Calculated properties

TaW2Mo2C5 (P3m1), P3m1 order with 17% unlike pairs / PET-OMat-S (machine-learned potential) / energy relative to the P3m1 ordering with 7% unlike pairs -0.218 meV per atom